First-principles data

We ran r²SCAN+rVV10 on Ba3Pd2Bi7 (Cmmm) and found that its Ba 5d contribution to N(EF) in states per eV per Ba atom is 0.38, its Pd 4d contribution to N(EF) in states per eV per Pd atom is 0.37, its Bi 6s contribution to N(EF) in states per eV per Bi atom is 0.053 and its Bi 6p contribution to N(EF) in states per eV per Bi atom is 0.61.
When CuZn8 (I4/mmm) is calculated with DFT (r2SCAN), the Cu 3d contribution to N(EF) in states per eV per Cu atom is 0.099 and the Zn 3d contribution to N(EF) in states per eV per Zn atom is 0.010.
We ran DFT (r2SCAN) on LaAg5Al7 (Imm2) and found that its La 5d contribution to N(EF) in states per eV per La atom is 0.63, its La 4f contribution to N(EF) in states per eV per La atom is 0.085, its Ag 4d contribution to N(EF) in states per eV per Ag atom is 0.047 and its Al 3p contribution to N(EF) in states per eV per Al atom is 0.22.
When Ba2Pt6AlP (R-3m) is calculated with DFT (r2SCAN), the Ba 5d contribution to N(EF) in states per eV per Ba atom is 0.15, the Pt 5d contribution to N(EF) in states per eV per Pt atom is 0.33, the Al 3p contribution to N(EF) in states per eV per Al atom is 0.11 and the P 3p contribution to N(EF) in states per eV per P atom is 0.22.
When Ca3Cu2Ge4 (C2/m) is calculated with DFT (r2SCAN), the Ca 3d contribution to N(EF) in states per eV per Ca atom is 0.29, the Cu 3d contribution to N(EF) in states per eV per Cu atom is 0.15, the Ge 4s contribution to N(EF) in states per eV per Ge atom is 0.028 and the Ge 4p contribution to N(EF) in states per eV per Ge atom is 0.44.
We ran DFT (r2SCAN) on Sc2MnB6 (Pbam) and found that its Sc 3d contribution to N(EF) in states per eV per Sc atom is 0.21, its Mn 3d contribution to N(EF) in states per eV per Mn atom is 0.46 and its B 2p contribution to N(EF) in states per eV per B atom is 0.051.
We ran DFT (r2SCAN) on YRuAl11 (C2/m) and found that its Y 4d contribution to N(EF) in states per eV per Y atom is 0.57, its Ru 4d contribution to N(EF) in states per eV per Ru atom is 0.49 and its Al 3p contribution to N(EF) in states per eV per Al atom is 0.21.
When Au5Ga2Al2 (P-1) is calculated with DFT (r2SCAN), the Au 5d contribution to N(EF) in states per eV per Au atom is 0.075, the Ga 4s contribution to N(EF) in states per eV per Ga atom is 0.087, the Ga 4p contribution to N(EF) in states per eV per Ga atom is 0.30 and the Al 3p contribution to N(EF) in states per eV per Al atom is 0.23.
We ran DFT (r2SCAN) on La2Co3RuP4 (P-4m2) and found that its La 5d contribution to N(EF) in states per eV per La atom is 0.48, its La 4f contribution to N(EF) in states per eV per La atom is 0.081, its Co 3d contribution to N(EF) in states per eV per Co atom is 0.52, its Ru 4d contribution to N(EF) in states per eV per Ru atom is 0.58 and its P 3p contribution to N(EF) in states per eV per P atom is 0.20.
We ran DFT (r2SCAN) on FePd5Se (P4/mmm) and found that its Fe 3d contribution to N(EF) in states per eV per Fe atom is 1.02, its Pd 4d contribution to N(EF) in states per eV per Pd atom is 0.38 and its Se 4p contribution to N(EF) in states per eV per Se atom is 0.52.
When Sr2Pt4AgGa3 (P-4m2) is calculated with DFT (r2SCAN), the Sr 4d contribution to N(EF) in states per eV per Sr atom is 0.38, the Pt 5d contribution to N(EF) in states per eV per Pt atom is 0.27, the Ag 4d contribution to N(EF) in states per eV per Ag atom is 0.075, the Ga 4s contribution to N(EF) in states per eV per Ga atom is 0.11 and the Ga 4p contribution to N(EF) in states per eV per Ga atom is 0.50.
When V3AuN (Cmmm) is calculated with DFT (r2SCAN), the V 3d contribution to N(EF) in states per eV per V atom is 1.04, the Au 5d contribution to N(EF) in states per eV per Au atom is 0.16 and the N 2p contribution to N(EF) in states per eV per N atom is 0.086.
When La6Pt13Zn4 (Im-3m) is calculated with DFT (r2SCAN), the La 5d contribution to N(EF) in states per eV per La atom is 0.61, the La 4f contribution to N(EF) in states per eV per La atom is 0.050, the Pt 5d contribution to N(EF) in states per eV per Pt atom is 0.18 and the Zn 3d contribution to N(EF) in states per eV per Zn atom is 0.008.
When Sc3Pd2Ag4 (C2/c) is calculated with DFT (r2SCAN), the Sc 3d contribution to N(EF) in states per eV per Sc atom is 0.90, the Pd 4d contribution to N(EF) in states per eV per Pd atom is 0.12 and the Ag 4d contribution to N(EF) in states per eV per Ag atom is 0.050.
We ran DFT (r2SCAN) on Li3Rh2Zn (Fddd) and found that its Rh 4d contribution to N(EF) in states per eV per Rh atom is 0.75 and its Zn 3d contribution to N(EF) in states per eV per Zn atom is 0.013.
When Sc2Pd3Zn2 (C2/m) is calculated with DFT (r2SCAN), the Sc 3d contribution to N(EF) in states per eV per Sc atom is 0.77, the Pd 4d contribution to N(EF) in states per eV per Pd atom is 0.14 and the Zn 3d contribution to N(EF) in states per eV per Zn atom is 0.007.